Relaxed structures from a DFT study of P on N's site at the threading screw (c-type) dislocation in AlN (P63mc)

They can include metastable forms and reference structures, such as a clean host or a free molecule. Learned potentials proposed many of the starting structures, and made any amorphous part.

The defect in the dipole's cell (Al336N335P, charge -1, net moment 1 μB), relaxed in r2SCAN:
672
Lattice="17.0646 -18.8737 2.4891 20.2065 18.8737 -2.4891 0 0 9.9566" pbc="T T T"
N 26.643 11.679 -1.407
N 17.386 11.666 -1.309
N 15.85 14.32 -1.275
N 20.467 11.69 -1.19
N 23.556 11.696 -1.224
N 18.918 14.4 -1.07
Al 14.233 9.88 -1.01
N 22.013 14.403 -1.026
Al 26.671 9.882 -0.87
Al 15.801 7.214 -0.829
Al 25.108 7.2 -0.759
Al 17.357 9.874 -0.755
Al 15.805 12.53 -0.795
N 20.452 17.106 -0.765
Al 18.898 7.183 -0.655
Al 23.561 9.892 -0.687
Al 25.123 12.579 -0.659
Al 17.339 4.495 -0.58
Al 22.004 7.19 -0.631
Al 20.456 9.884 -0.647
Al 18.908 12.578 -0.601
Al 22.014 12.584 -0.556
Al 20.444 4.493 -0.49
Al 23.557 4.498 -0.55
Al 17.347 15.263 -0.473
Al 20.461 15.275 -0.361
N 34.352 1.806 -0.219
N 4.92 4.509 -0.088
Al 14.094 -0.94 0.139
Al 1.807 0.886 0.116
Al 4.911 0.885 0.121
N 31.096 1.8 0.129
N 7.993 4.613 0.123
Al 26.527 -0.917 0.186
Al 35.954 0.881 0.165
N 9.367 2.067 0.197
N 32.828 4.505 0.227
Al 7.972 0.927 0.284
Al 32.761 0.894 0.312
N 9.6 7.222 0.409
Al 25.063 -3.588 0.506
Al 6.467 3.596 0.505
N 11.049 -4.503 0.598
Al 29.639 -1.435 0.585
N 11.167 4.522 0.582
N 11.16 9.913 0.558
N 29.762 -4.52 0.722
Al 11.078 1.325 0.652
N 29.701 4.526 0.668
Al 12.662 -3.536 0.795
Al 7.988 6.349 0.819
N 12.713 7.214 0.758
Al 26.597 -6.346 0.91
Al 28.064 -3.76 0.932
Al 31.298 3.557 0.921
Al 9.482 3.751 0.902
N 28.184 7.204 0.874
N 14.26 9.906 0.89
N 12.868 1.931 0.988
N 26.632 9.881 1.03
N 7.965 -4.503 1.078
N 31.428 -1.946 1.121
N 14.275 4.545 1.07
N 26.575 4.547 1.084
N 15.816 7.208 1.07
N 25.065 7.211 1.137
N 17.367 9.89 1.142
N 15.824 12.584 1.098
Al 11.132 -6.281 1.177
N 28.089 1.892 1.177
Al 11.122 6.308 1.167
N 18.899 7.179 1.245
N 23.537 9.904 1.213
N 25.095 12.596 1.243
Al 9.576 -8.989 1.322
Al 29.738 -6.305 1.303
N 17.34 4.471 1.319
Al 29.779 6.3 1.281
N 21.985 7.191 1.269
Al 12.676 9 1.326
N 20.451 9.894 1.252
N 18.916 12.601 1.298
N 22.003 12.603 1.343
N 4.901 -4.478 1.37
N 9.443 -1.791 1.378
N 20.432 4.474 1.411
N 23.519 4.493 1.351
N 17.377 15.303 1.42
N 15.768 1.741 1.53
N 25.04 1.808 1.51
Al 12.687 3.653 1.524
Al 28.164 3.713 1.544
Al 28.224 8.992 1.468
Al 14.229 11.693 1.496
N 20.464 15.303 1.537
Al 8.015 -6.307 1.567
Al 9.542 -3.647 1.57
N 6.403 -1.776 1.56
N 18.871 1.766 1.635
N 21.971 1.775 1.641
Al 14.233 6.331 1.562
Al 26.643 6.335 1.626
Al 15.789 8.999 1.626
Al 31.33 -3.66 1.655
N 3.347 -1.768 1.697
N 34.391 -1.757 1.682
Al 25.101 8.998 1.718
Al 26.658 11.654 1.679
Al 17.33 6.288 1.8
Al 23.543 6.305 1.844
Al 18.898 8.98 1.802
Al 22.001 8.991 1.834
Al 17.356 11.672 1.768
Al 15.806 14.358 1.777
Al 6.47 -3.609 1.943
N 20.406 -0.925 1.946
Al 29.498 1.026 1.908
Al 15.762 3.593 1.88
Al 25.086 3.635 1.92
Al 20.44 6.289 1.898
Al 20.456 11.682 1.886
Al 23.56 11.688 1.855
N 17.296 -0.936 1.952
N 23.482 -0.92 1.966
N 26.446 -0.876 2.04
N 1.8 0.926 2.016
N 4.91 0.93 2.027
Al 18.873 3.595 2.047
Al 18.907 14.375 2.009
Al 3.365 -3.599 2.1
N 14.092 -1.001 2.055
N 29.36 -0.677 2.127
Al 10.641 -0.602 2.147
Al 14.14 0.92 2.13
N 35.947 0.929 2.058
Al 26.557 0.957 2.145
Al 21.982 3.604 2.058
Al 22.015 14.378 2.052
N 18.87 -3.616 2.234
N 7.985 0.939 2.154
N 32.752 0.959 2.221
N 21.983 -3.613 2.255
Al 32.735 -0.964 2.293
Al 7.87 -0.899 2.258
Al 17.304 0.904 2.298
Al 20.417 0.91 2.333
Al 23.519 0.923 2.308
Al 20.456 17.069 2.306
N 15.742 -14.38 2.444
N 18.869 -14.377 2.35
N 20.431 -6.297 2.429
N 15.752 -3.63 2.356
N 25.091 -3.602 2.411
Al 1.803 -0.908 2.404
Al 4.894 -0.912 2.371
Al 35.954 -0.912 2.405
N 6.476 3.623 2.41
N 17.315 -11.692 2.523
N 20.428 -11.679 2.495
N 18.875 -8.993 2.519
N 17.32 -6.306 2.478
N 23.548 -6.293 2.533
N 23.526 -11.639 2.618
N 15.768 -9.007 2.631
N 21.983 -8.973 2.556
Al 18.853 -1.784 2.632
Al 21.949 -1.779 2.646
N 11.083 1.114 2.627
N 14.201 -11.682 2.7
N 25.105 -8.975 2.745
N 14.211 -6.346 2.678
N 12.635 -3.698 2.696
Al 15.731 -1.776 2.685
Al 25.001 -1.764 2.738
Al 28.034 -1.652 2.73
Al 3.361 1.782 2.699
N 8.023 6.343 2.718
N 26.662 -6.278 2.811
N 28.175 -3.533 2.822
Al 6.46 1.783 2.801
Al 34.391 1.758 2.816
N 9.555 3.723 2.768
N 31.305 3.7 2.813
Al 17.319 -15.296 2.897
Al 20.428 -15.294 2.876
N 12.647 -8.996 2.886
Al 17.323 -4.482 2.944
Al 20.424 -4.478 2.894
Al 18.879 -12.598 3.045
N 11.081 -11.676 2.999
Al 23.53 -4.474 2.985
Al 4.912 4.485 2.986
Al 14.207 -15.3 3.068
Al 15.774 -12.6 3.147
Al 21.976 -12.585 3.094
Al 17.334 -9.901 3.147
Al 20.429 -9.886 3.112
Al 18.881 -7.186 3.063
Al 21.978 -7.172 3.094
N 11.089 -6.312 3.077
Al 9.531 1.887 3.128
N 11.159 6.301 3.067
Al 23.52 -9.862 3.231
N 9.537 -8.989 3.221
Al 15.79 -7.207 3.185
N 29.78 -6.236 3.204
Al 14.238 -4.538 3.153
Al 12.697 -1.955 3.242
Al 7.977 4.537 3.242
N 29.738 6.305 3.181
N 12.715 8.981 3.227
Al 14.232 -9.894 3.328
Al 25.079 -7.175 3.284
Al 26.625 -4.457 3.282
Al 32.899 4.537 3.276
Al 12.671 -12.587 3.39
N 9.431 -3.763 3.425
Al 31.397 1.964 3.398
N 12.682 3.556 3.418
N 28.054 3.781 3.416
N 28.195 8.996 3.367
N 14.294 11.654 3.393
Al 26.637 -9.867 3.484
Al 12.683 -7.204 3.473
N 7.957 -6.336 3.468
N 14.255 6.281 3.455
N 26.599 6.357 3.526
Al 9.566 7.201 3.48
N 15.821 8.97 3.524
Al 11.127 -9.892 3.626
Al 28.195 -7.166 3.605
N 31.373 -3.532 3.568
N 25.081 9.009 3.618
Al 11.128 9.888 3.636
N 26.644 11.677 3.58
Al 11.112 -4.524 3.672
N 10.961 -1.355 3.728
N 29.626 1.47 3.682
Al 11.089 4.512 3.678
Al 29.753 4.503 3.744
N 17.352 6.264 3.699
N 23.53 6.291 3.746
N 18.917 8.968 3.701
N 22.002 8.987 3.735
N 17.394 11.662 3.663
N 15.891 14.345 3.665
Al 9.573 -7.205 3.845
Al 29.74 -4.432 3.8
N 15.789 3.557 3.771
N 25.056 3.605 3.83
N 20.446 6.271 3.798
Al 12.667 7.191 3.847
N 20.471 11.688 3.787
N 23.557 11.704 3.755
N 6.435 -3.581 3.853
N 18.885 3.569 3.945
Al 28.217 7.208 3.943
N 18.941 14.388 3.91
N 3.347 -3.572 4
N 14.143 0.848 4.036
N 26.526 0.926 4.008
N 21.976 3.576 3.959
Al 14.24 9.866 3.972
N 22.027 14.404 3.953
N 7.894 -0.868 4.102
Al 12.43 1.743 4.117
Al 14.2 4.486 4.119
Al 15.78 7.182 4.148
Al 26.667 9.884 4.113
Al 7.975 -4.6 4.206
Al 9.304 -2.05 4.175
N 32.808 -0.871 4.218
N 17.31 0.872 4.192
N 20.422 0.878 4.232
N 23.513 0.885 4.211
Al 27.962 2.072 4.156
Al 26.594 4.613 4.213
Al 25.083 7.232 4.225
Al 17.353 9.865 4.219
Al 15.823 12.539 4.166
N 20.496 17.105 4.208
N 1.801 -0.878 4.302
N 4.885 -0.879 4.271
N 35.969 -0.873 4.296
Al 18.886 7.178 4.321
Al 21.99 7.197 4.349
Al 20.452 9.883 4.331
Al 23.554 9.903 4.293
Al 25.128 12.587 4.32
Al 4.911 -4.501 4.448
Al 17.309 4.483 4.395
Al 23.525 4.515 4.433
Al 18.915 12.57 4.378
Al 22.017 12.587 4.423
N 18.896 -1.816 4.53
N 22.003 -1.811 4.546
Al 20.426 4.494 4.489
Al 17.386 15.259 4.5
Al 31.296 -1.879 4.577
N 15.818 -1.836 4.576
N 25.144 -1.79 4.638
N 3.378 1.811 4.599
Al 15.695 1.791 4.56
Al 25.054 1.847 4.633
Al 20.48 15.275 4.614
Al 6.445 -1.81 4.704
Al 34.394 -1.806 4.703
N 6.507 1.813 4.701
Al 18.854 1.802 4.707
Al 21.968 1.81 4.723
N 34.446 1.815 4.714
N 17.314 -15.263 4.796
N 20.428 -15.261 4.776
N 17.337 -4.513 4.843
N 20.451 -4.498 4.794
Al 3.355 -1.808 4.783
N 18.879 -12.579 4.945
N 23.591 -4.486 4.89
N 4.934 4.501 4.889
N 14.196 -15.264 4.963
N 15.763 -12.58 5.047
N 21.989 -12.568 4.995
N 17.332 -9.9 5.047
N 20.44 -9.881 5.013
N 18.889 -7.196 4.963
N 22.004 -7.178 4.995
N 14.274 -4.625 5.048
Al 17.345 -0.887 5.026
Al 20.437 -0.884 5.025
N 9.646 1.88 4.991
N 23.547 -9.863 5.129
N 15.792 -7.233 5.084
N 12.93 -2.097 5.065
P 28.941 -1.497 5.137
Al 23.54 -0.869 5.052
Al 26.633 -0.749 5.08
Al 1.824 0.885 5.094
Al 4.935 0.882 5.105
Al 36 0.882 5.137
N 8.04 4.536 5.131
Al 17.312 -17.094 5.204
N 14.214 -9.882 5.227
N 25.122 -7.184 5.18
N 26.743 -4.484 5.185
Al 14.307 -0.936 5.16
Al 8.104 0.912 5.225
N 31.534 2.013 5.228
N 32.893 4.585 5.178
N 12.657 -12.539 5.283
Al 18.89 -3.579 5.313
Al 22 -3.576 5.331
Al 32.955 0.906 5.337
Al 18.877 -14.397 5.427
N 26.67 -9.874 5.382
N 12.653 -7.212 5.376
Al 15.792 -3.596 5.425
N 9.606 7.202 5.378
Al 15.773 -14.4 5.521
N 11.094 -9.889 5.526
N 28.249 -7.194 5.505
Al 20.437 -6.274 5.507
Al 25.127 -3.563 5.503
Al 6.479 3.58 5.496
N 11.158 9.879 5.534
Al 17.334 -11.7 5.601
Al 20.429 -11.687 5.572
Al 18.885 -8.986 5.596
Al 21.979 -8.969 5.636
Al 17.341 -6.287 5.553
Al 23.543 -6.269 5.614
N 11.101 -4.516 5.563
Al 11.222 -1.46 5.566
Al 29.795 1.368 5.625
N 11.173 4.516 5.571
N 29.739 4.498 5.649
Al 23.515 -11.662 5.702
Al 15.798 -9.004 5.712
N 9.544 -7.199 5.745
N 29.894 -4.552 5.708
N 12.709 7.194 5.744
Al 14.238 -11.676 5.776
Al 25.084 -8.978 5.82
Al 14.269 -6.348 5.773
Al 12.804 -3.765 5.824
Al 9.567 3.559 5.824
Al 8.013 6.302 5.791
N 28.189 7.209 5.845
Al 26.65 -6.292 5.875
N 14.27 9.869 5.871
Al 12.682 -8.994 5.965
Al 28.285 -3.692 6.003
N 9.411 -1.947 5.994
N 28.011 1.938 5.988
Al 31.421 3.709 5.962
N 14.279 4.497 6.002
N 15.817 7.185 6.043
N 26.648 9.904 6.012
Al 11.126 -11.679 6.085
Al 11.137 -6.295 6.149
N 7.982 -4.543 6.108
N 12.705 1.771 6.093
N 26.605 4.553 6.114
N 25.076 7.216 6.124
N 17.38 9.862 6.118
N 15.864 12.515 6.064
Al 11.115 6.288 6.159
Al 29.779 6.298 6.242
N 18.906 7.171 6.222
N 21.994 7.185 6.25
N 20.459 9.889 6.232
N 23.546 9.908 6.193
N 25.109 12.61 6.218
Al 9.579 -8.988 6.299
Al 29.775 -6.328 6.294
N 4.914 -4.466 6.348
N 17.345 4.471 6.298
N 23.537 4.476 6.332
Al 12.677 8.98 6.305
N 18.928 12.589 6.28
N 22.014 12.605 6.322
Al 12.687 3.619 6.439
N 20.443 4.469 6.39
Al 28.233 8.999 6.445
N 17.392 15.287 6.409
Al 9.566 -3.647 6.546
N 31.567 -1.82 6.472
N 25.11 1.747 6.537
N 15.808 1.771 6.464
Al 28.19 3.657 6.547
Al 14.233 6.295 6.519
Al 14.252 11.649 6.47
N 20.48 15.302 6.514
Al 8.024 -6.332 6.571
N 34.518 -1.779 6.605
N 6.505 -1.746 6.6
N 18.89 1.766 6.609
N 21.995 1.766 6.624
Al 26.658 6.343 6.619
Al 15.796 8.975 6.601
Al 31.399 -3.684 6.682
N 3.383 -1.765 6.683
Al 25.113 9.008 6.699
Al 17.379 11.636 6.748
Al 26.685 11.692 6.655
Al 17.336 6.285 6.778
Al 23.555 6.297 6.823
Al 18.909 8.968 6.781
Al 22.011 8.988 6.813
Al 23.574 11.693 6.833
Al 15.874 14.251 6.787
Al 6.492 -3.6 6.926
N 17.352 -0.936 6.929
N 20.446 -0.927 6.925
N 23.557 -0.937 6.943
Al 15.77 3.601 6.859
Al 25.111 3.606 6.901
Al 20.448 6.284 6.877
Al 20.469 11.678 6.866
N 14.325 -0.951 7.021
N 26.731 -0.991 7.019
Al 11.5 0.828 7.034
N 1.827 0.927 6.996
N 4.945 0.934 7.001
N 35.995 0.93 7.044
Al 18.882 3.594 7.023
Al 21.995 3.597 7.04
Al 18.929 14.367 6.986
Al 22.031 14.38 7.03
N 17.331 -17.062 7.104
Al 3.38 -3.596 7.084
Al 30.206 -0.763 7.138
Al 14.32 0.88 7.128
Al 26.74 0.933 7.149
N 8.137 0.961 7.145
N 18.888 -3.617 7.213
N 22.001 -3.617 7.23
Al 8.171 -0.959 7.213
N 32.943 0.926 7.207
N 18.881 -14.376 7.328
N 15.779 -3.628 7.331
Al 4.955 -0.907 7.346
N 11.365 -0.894 7.263
Al 33.056 -0.906 7.334
Al 17.334 0.906 7.27
Al 20.437 0.907 7.312
Al 23.554 0.907 7.292
Al 20.487 17.067 7.293
N 15.765 -14.37 7.421
N 20.437 -6.3 7.407
N 25.125 -3.631 7.393
Al 1.838 -0.907 7.384
Al 36.026 -0.911 7.389
N 6.492 3.617 7.394
N 17.324 -11.687 7.502
N 20.435 -11.682 7.474
N 18.88 -8.993 7.497
N 21.988 -8.983 7.535
N 17.329 -6.307 7.454
N 23.552 -6.301 7.513
N 29.905 0.979 7.454
N 23.54 -11.668 7.598
N 15.775 -8.996 7.611
Al 18.888 -1.784 7.614
Al 21.989 -1.784 7.623
N 14.219 -11.654 7.676
N 25.102 -9 7.717
N 14.224 -6.326 7.673
N 12.692 -3.686 7.677
Al 15.81 -1.787 7.705
Al 25.109 -1.771 7.693
Al 3.386 1.782 7.676
Al 6.514 1.763 7.744
N 9.591 3.709 7.721
N 8.031 6.348 7.684
N 26.657 -6.35 7.764
N 28.236 -3.772 7.844
Al 34.452 1.782 7.834
N 31.331 3.654 7.84
Al 17.333 -15.295 7.875
Al 20.438 -15.296 7.854
N 12.648 -8.98 7.866
Al 17.337 -4.486 7.919
Al 20.435 -4.48 7.872
Al 12.741 -1.819 7.947
Al 14.232 -15.287 8.029
Al 18.884 -12.598 8.024
N 11.092 -11.665 7.987
Al 18.885 -7.187 8.041
Al 23.537 -4.478 7.965
Al 4.922 4.478 7.968
Al 15.783 -12.591 8.123
Al 21.982 -12.595 8.074
Al 17.337 -9.897 8.127
Al 20.432 -9.89 8.091
Al 21.98 -7.179 8.073
N 11.089 -6.262 8.051
Al 31.335 1.805 8.15
N 11.161 6.308 8.059
N 29.739 6.283 8.143
Al 23.522 -9.886 8.207
N 9.543 -8.966 8.2
Al 15.797 -7.198 8.172
N 29.795 -6.337 8.191
Al 14.26 -4.512 8.175
Al 7.999 4.547 8.181
N 12.712 8.988 8.204
Al 14.237 -9.875 8.309
Al 25.071 -7.208 8.257
Al 26.605 -4.561 8.255
Al 28.17 -1.99 8.269
Al 9.52 1.979 8.314
N 12.83 3.739 8.319
Al 32.911 4.505 8.292
N 28.197 8.983 8.345
Al 12.702 -12.546 8.375
Al 12.681 -7.182 8.448
N 28.192 3.55 8.448
N 14.292 6.333 8.421
N 14.269 11.672 8.372
Al 26.633 -9.89 8.461
N 8.004 -6.263 8.465
N 31.458 -3.799 8.529
N 9.574 -3.467 8.461
N 26.641 6.294 8.512
Al 9.568 7.198 8.464
N 15.825 8.994 8.502
Al 11.128 -9.879 8.607
Al 28.187 -7.209 8.587
Al 11.148 4.503 8.637
N 25.094 8.989 8.595
Al 11.122 9.883 8.614
Al 11.168 -4.461 8.658
N 29.913 -1.433 8.746
N 11.267 1.441 8.674
Al 29.798 4.498 8.73
N 17.363 6.275 8.681
N 23.546 6.275 8.721
N 18.92 8.971 8.682
N 22.006 8.982 8.713
Al 9.591 -7.18 8.836
Al 29.782 -4.561 8.789
N 6.463 -3.557 8.817
N 15.819 3.574 8.769
N 25.09 3.567 8.792
N 20.456 6.27 8.777
Al 12.68 7.201 8.814
N 18.904 3.57 8.922
N 21.996 3.572 8.938
Al 28.23 7.194 8.931
N 3.368 -3.569 8.982
N 14.323 0.862 8.982
N 8.123 -0.856 9.141
N 26.706 0.84 9.057
Al 12.928 2.052 9.127
Al 14.277 4.586 9.125
Al 8.064 -4.469 9.152
Al 31.588 -2.074 9.246
N 4.94 -0.87 9.237
N 32.983 -0.879 9.181
N 17.357 0.872 9.169
N 20.444 0.877 9.21
N 23.55 0.874 9.185
Al 28.313 1.819 9.239
Al 26.663 4.512 9.159
N 1.827 -0.877 9.282
N 36.007 -0.879 9.29
Al 4.942 -4.489 9.425
Al 9.764 -1.728 9.445
N 18.858 -1.814 9.514
N 21.961 -1.816 9.519
Al 6.541 -1.795 9.616
N 15.726 -1.817 9.608
N 25.029 -1.831 9.582
N 3.358 1.812 9.576
N 6.454 1.826 9.643
Al 15.791 1.796 9.589
Al 25.135 1.81 9.572
Al 34.461 -1.817 9.745
Al 18.885 1.803 9.691
Al 21.998 1.807 9.697
N 17.326 -15.26 9.776
N 20.439 -15.261 9.754
N 17.306 -4.505 9.822
N 20.425 -4.5 9.772
N 12.548 -1.9 9.803
Al 3.394 -1.801 9.752
N 14.214 -15.259 9.934
N 18.879 -12.577 9.924
N 18.874 -7.194 9.943
N 23.536 -4.508 9.864
N 15.765 -12.575 10.024
N 21.989 -12.575 9.974
N 17.323 -9.891 10.027
N 20.433 -9.884 9.991
N 21.985 -7.188 9.973
Al 17.297 -0.884 10.014
Al 20.409 -0.885 10.002
Al 23.495 -0.881 10.021
N 23.535 -9.876 10.105
N 15.764 -7.205 10.069
N 26.587 -4.626 10.141
N 14.185 -4.528 10.067
N 27.902 -2.099 10.104
Al 17.34 -17.09 10.187
N 14.206 -9.882 10.208
N 25.085 -7.228 10.157
N 12.659 -12.563 10.275
N 12.634 -7.201 10.345
Al 18.866 -3.579 10.291
Al 21.969 -3.579 10.309
Al 18.885 -14.395 10.406
N 26.664 -9.883 10.362
Al 15.76 -3.583 10.417
Al 15.781 -14.392 10.497
N 11.092 -9.891 10.504
N 28.217 -7.207 10.49
Al 17.326 -6.28 10.536
Al 20.424 -6.276 10.485
Al 17.332 -11.694 10.579
Al 20.429 -11.689 10.551
Al 18.879 -8.984 10.575
Al 21.972 -8.975 10.613
Al 23.524 -6.283 10.588
Al 23.516 -11.669 10.675
Al 15.785 -8.99 10.69
N 9.541 -7.197 10.732
Al 14.227 -6.296 10.744
Al 14.237 -11.679 10.759
Al 25.069 -8.999 10.8
Al 12.677 -8.986 10.942
Al 11.125 -11.686 11.057
N 17.301 -17.065 12.088
